Computed values

| Crystal | Case | Theory | Remark | Result |
|---|---|---|---|---|
| interstitial fluorine at the Σ = 9 (221)[1-10] symmetrical tilt grain boundary in RuAl with the CsCl structure | 1 solute atom per 0.80 nm² | r2SCAN meta-GGA | not checked against measurements | Rice-Wang embrittlement energy per solute atom, signed negative for embrittlers and positive for cohesion enhancers, solute not redistributed after cleavage -2.11 eV; areal change in separation energy caused by the solute, with no solute rearrangement to other sites on the fracture surface -0.42 J m⁻²; E_seg^FS of an interstitial solute from bulk RuAl, solute kept at its as-cleaved position (negative = bound) -4.79 eV |
| amorphous HfO2 with 6.7 F per nm², with adsorbed MoO2Cl2 | coverage 0.84 per nm², reacted: split into MoO2Cl (on Hf and O) and Cl (on Hf), 1 Mo-Cl bond opened | rev-vdW-DF2//r²SCAN+rVV10 | not checked against measurements; one small patch, and a learned potential made the glass; the surface is metastable, as it has a lower form; other products may be lower | reactive adsorption energy from the gas (negative if exothermic) -1.19 eV |